Relaxed structures from a DFT study of C on B's site next to Si on B's site in BN (F-43m)

They can include metastable forms, forms that only their symmetry keeps from distorting, and reference structures, such as a clean host or a free molecule. Many lattices were held, and may come from another functional. Learned potentials proposed many of the starting structures, and made any amorphous part.

A supercell with the defect (106 B, 1 C, 108 N and 1 Si atoms), relaxed in r2SCAN:
216
Lattice="0 10.8294 0 -10.8294 0 0 0 0 10.8294" pbc="T T T"
B -7.207 10.825 0.004
C -10.498 10.436 0.393
N -9.827 7.989 0.83
N -1.067 10.003 0.826
N -9.903 0.856 0.937
N -6.313 0.903 0.904
N -2.743 0.933 0.893
N -8.13 2.692 0.905
N -4.521 2.716 0.9
N -0.903 2.7 0.896
N -9.925 4.505 0.902
N -6.314 4.502 0.903
N -2.708 4.511 0.899
N -8.093 6.285 0.904
N -4.511 6.313 0.901
N -0.9 6.309 0.898
N -6.306 8.111 0.906
N -2.714 8.126 0.896
N -8.084 9.91 0.919
N -4.516 9.927 0.902
Si -10.733 9.123 1.706
B -5.411 0.001 1.807
B -1.867 0.056 1.787
B -7.206 1.811 1.81
B -3.622 1.819 1.795
B -0.015 1.795 1.797
B -9.025 3.601 1.804
B -5.412 3.61 1.803
B -1.804 3.603 1.797
B -10.826 5.403 1.804
B -7.205 5.395 1.805
B -3.609 5.41 1.802
B -8.981 7.159 1.809
B -5.408 7.213 1.807
B -1.813 7.209 1.798
B -7.195 9.014 1.815
B -3.615 9.027 1.802
B -8.948 0.022 1.857
N -8.08 0.917 2.733
N -4.515 0.906 2.709
N -0.906 0.9 2.705
N -9.925 2.694 2.702
N -6.311 2.712 2.709
N -2.709 2.71 2.706
N -8.119 4.502 2.71
N -4.51 4.512 2.706
N -0.9 4.508 2.705
N -9.918 6.303 2.712
N -6.311 6.31 2.711
N -2.707 6.314 2.703
N -8.11 8.112 2.717
N -4.508 8.12 2.709
N -0.916 8.094 2.735
N -6.306 9.923 2.718
N -2.714 9.934 2.704
N -9.827 9.999 2.84
B -7.195 0.002 3.63
B -3.614 0.005 3.613
B -9.016 1.812 3.621
B -5.412 1.808 3.612
B -1.81 1.81 3.612
B -7.216 3.608 3.613
B -3.609 3.612 3.607
B 0 3.604 3.609
B -9.019 5.403 3.616
B -5.41 5.413 3.611
B -1.803 5.412 3.608
B -10.82 7.203 3.626
B -7.21 7.211 3.618
B -3.608 7.22 3.609
B -5.408 9.022 3.616
B -1.813 9.03 3.62
B -10.82 0.031 3.662
B -8.981 9.02 3.67
N -9.923 0.922 4.538
N -6.31 0.905 4.522
N -2.709 0.905 4.512
N -8.119 2.709 4.518
N -4.513 2.711 4.51
N -0.904 2.708 4.512
N -9.925 4.506 4.514
N -6.315 4.512 4.513
N -2.707 4.516 4.508
N -8.119 6.311 4.518
N -4.509 6.317 4.512
N -0.897 6.313 4.516
N -9.918 8.117 4.526
N -6.311 8.118 4.519
N -2.707 8.126 4.515
N -8.093 9.925 4.544
N -4.511 9.928 4.516
N -0.9 9.931 4.52
B -9.017 0.003 5.434
B -5.413 0.003 5.42
B -1.808 0.006 5.423
B -7.219 1.806 5.421
B -3.613 1.81 5.413
B -0.001 1.815 5.43
B -9.025 3.608 5.42
B -5.415 3.611 5.414
B -1.808 3.614 5.412
B -7.217 5.411 5.418
B -3.609 5.417 5.412
B 0 5.412 5.417
B -9.019 7.213 5.426
B -5.41 7.218 5.417
B -1.803 7.222 5.417
B -10.826 9.025 5.426
B -7.205 9.024 5.434
B -3.609 9.027 5.419
N -8.122 0.904 6.327
N -4.52 0.906 6.311
N -0.905 0.906 6.321
N -9.929 2.711 6.323
N -6.32 2.709 6.318
N -2.714 2.715 6.307
N -8.122 4.51 6.319
N -4.514 4.516 6.313
N -0.904 4.519 6.31
N -9.925 6.315 6.323
N -6.315 6.316 6.317
N -2.707 6.321 6.313
N -8.119 8.119 6.327
N -4.51 8.123 6.317
N -0.9 8.124 6.321
N -9.925 9.927 6.324
N -6.314 9.926 6.327
N -2.708 9.93 6.318
B -7.222 0.001 7.229
B -3.617 0.01 7.214
B -0.003 0.003 7.231
B -9.033 1.804 7.231
B -5.419 1.808 7.218
B -1.816 1.816 7.216
B -7.223 3.608 7.221
B -3.614 3.615 7.214
B -0.009 3.613 7.216
B -9.025 5.409 7.221
B -5.415 5.415 7.218
B -1.808 5.417 7.215
B -7.216 7.216 7.221
B -3.609 7.222 7.217
B 0 7.22 7.225
B -9.025 9.025 7.228
B -5.412 9.026 7.219
B -1.804 9.033 7.226
N -9.937 0.9 8.13
N -6.322 0.903 8.124
N -2.737 0.914 8.093
N -8.126 2.704 8.125
N -4.523 2.715 8.115
N -0.913 2.734 8.095
N -9.929 4.506 8.118
N -6.32 4.511 8.12
N -2.714 4.522 8.114
N -8.119 6.311 8.12
N -4.513 6.319 8.118
N -0.904 6.317 8.121
N -9.925 8.127 8.135
N -6.311 8.12 8.117
N -2.709 8.123 8.119
N -8.13 9.924 8.137
N -4.521 9.929 8.113
N -0.903 9.933 8.129
B -9.04 0.015 9.037
B -5.416 0.003 9.021
B -1.803 0.054 9.028
B -7.223 1.804 9.025
B -3.617 1.816 9.013
B -0.055 1.794 9.035
B -9.033 3.598 9.025
B -5.419 3.611 9.021
B -1.816 3.613 9.013
B -7.218 5.408 9.023
B -3.613 5.416 9.019
B -0.001 5.399 9.014
B -9.016 7.208 9.017
B -5.412 7.217 9.021
B -1.81 7.218 9.019
B -7.206 9.019 9.018
B -3.622 9.034 9.01
B -0.015 9.033 9.034
N -0.997 0.992 9.837
N -8.127 0.896 9.933
N -4.522 0.909 9.92
N -9.937 2.699 9.929
N -6.322 2.705 9.926
N -2.737 2.736 9.915
N -8.122 4.502 9.925
N -4.52 4.518 9.923
N -0.905 4.509 9.923
N -9.923 6.291 9.907
N -6.31 6.307 9.925
N -2.709 6.317 9.925
N -8.08 8.096 9.912
N -4.515 8.12 9.923
N -0.906 8.124 9.929
N -6.313 9.925 9.926
N -2.743 9.936 9.896
N -9.903 9.892 9.973
B -3.623 0.011 10.818
B -9.04 1.792 10.814
B -5.416 1.808 10.826
B -1.803 1.802 10.776
B -7.222 3.6 10.828
B -3.617 3.615 10.819
B -0.003 3.598 10.826
B -9.017 5.394 10.825
B -5.413 5.409 10.826
B -1.808 5.406 10.823
B -10.82 7.167 10.798
B -7.195 7.199 10.828
B -3.614 7.216 10.824
B -8.948 8.972 10.807
B -5.411 9.022 10.828
B -1.867 9.042 10.773
